DFT results

formula  system  method  remark  adsorption energy penalty vs. the clean surface (positive = weaker binding) [eV]
MoOCl4* on NH-precovered Mo(321), 10.8 NH nm⁻²  slab cell with a surface area of 1.11 nm²  RPBE//rev-vdW-DF2  the same calculation in rev-vdW-DF2 missed its lab check on clean surfaces; the layer rearranges into a higher form than its reference, and a lower one may exist; a pose with a barely broken bond is lower; an adsorbed state may be short-lived; it may split as it lands  3.01
COOH adsorbate on Ru(10-15) with a preadsorbed Me-amd density of 2.4 nm⁻²  1.69 nm² cell, Me-amd: N,N'-dimethylacetamidinate  r2SCAN+rVV10//rev-vdW-DF2  the same calculation in rev-vdW-DF2 missed its lab check on clean surfaces; the clean surface's cell may differ in width  -0.06